Q: What does PBE give for ordered W$_{0.5}$Mo$_{0.5}$N [P3m1]?
A: The density of states within about 0.2 eV of the Fermi energy is 0.675 states/eV per atom, the shear modulus (VRH average) is 74.54 GPa, the E$_{Hill}$ is 205.3 GPa, the C$_{11}$ is 347.6 GPa, the C$_{12}$ is 189.8 GPa and the C$_{13}$ is 233.1 GPa.

Q: What does MACE-MPA-0 (machine-learned potential) give for PdCd2Al [Pm]?
A: The volume is 19.3 Å^3/atom.

Q: What does PBEsol give for beta1-NiZn ((001) in-plane biaxial strain of -2.4%, no out-of-plane cell relaxation)?
A: The density of states within about 0.2 eV of the Fermi energy is 0.305 states/eV per atom and the mean Fermi velocity ⟨v$_F$⟩ is 7.419 10⁵ m/s.

Task: estimate the PBE+U result for Eu2 Ga6 Pb4 Zn1 [I4/mmm].
Answer: lattice constant a 4.735 Å and cell length c 30.34 Å

Q: What does SevenNet-0 (machine-learned potential) give for Li2Cu4BiAsO8 [P4mm]?
A: The enthalpy of formation is -1.08 eV per atom.

Task: estimate the PBE result for ordered CuIn$_{0.5}$Ga$_{0.5}$O$_2$ [P$\bar{6}$m2] (+1.5% [0001] uniaxial strain).
Answer: total energy per atom referenced to zero strain 2.632 meV atom⁻¹ and tension-positive uniaxial stress 4.427 GPa

Task: estimate the r²SCAN+SOC result for AuInSn2 [P-3m1].
Answer: density of states within about 0.2 eV of the Fermi energy 0.326 states/eV per atom and mean Fermi velocity ⟨v$_F$⟩ 9.252 10⁵ m/s

Q: What does vdW-DF2 give for PtAg3 [Pm-3m]?
A: The bulk elastic modulus is 86 GPa.

Q: What does PBE give for ordered EuS$_{0.5}$Se$_{0.5}$ [R$\bar{3}$m]?
A: The theoretical band-gap energy is 0.00 eV.

Q: What does PBEsol give for Al1 Ga2 N3 [Cmc2$_1$] (+3.6% [010] uniaxial strain)?
A: The volume is 11.3 Å^3/atom.

Task: estimate the LDA result for Pt1 Si2 Zr1 [Pmn2$_1$] (+2.4% (010) biaxial strain).
Answer: density of states within about 0.2 eV of the Fermi energy 0.339 states/eV per atom

Q: What does PBEsol give for In1 N5 Sc2 Y2 [C2/m]?
A: The enthalpy of formation is -1.51 eV per atom.